| Crystal | Space group | System | Functional | Remark | Mean phonon-defect scattering rate τ⁻¹ at 0.5 THz from the mass perturbation V$_{M}$ alone [ns⁻¹] | Mean phonon-defect scattering rate τ⁻¹ at 1 THz from the mass perturbation V$_{M}$ alone [ns⁻¹] | Mean phonon-defect scattering rate τ⁻¹ at 1.5 THz from the mass perturbation V$_{M}$ alone [ns⁻¹] | Mean phonon-defect scattering rate τ⁻¹ at 2 THz from the mass perturbation V$_{M}$ alone [ns⁻¹] | Mean phonon-defect scattering rate τ⁻¹ at 3 THz from the mass perturbation V$_{M}$ alone [ns⁻¹] | Mean phonon-defect scattering rate τ⁻¹ at 4 THz from the mass perturbation V$_{M}$ alone [ns⁻¹] |
|---|---|---|---|---|---|---|---|---|---|---|
| ZnInGaO$_{4}$ | R3m, rhombohedral | Ce$_\text{Ga}$, ordered host, 1×10²⁰ defects per cm³ in charge state +1, excluding free-carrier scattering | PBEsol (partly with r2SCAN force constants) + T-matrix and Boltzmann transport | the same calculation in r2SCAN missed its lab check on dopants that give free carriers; the real, disordered material conducts heat much less well | 0.0067 | 0.12 | 0.75 | 2.4 | 6.7 | 36 |